Simulation summary

Crystal  Symmetry  Method  E_form [eV/atom]
Mn4Cu2Ga2N  P4/mmm, No. 123  DFT-r2SCAN  -0.3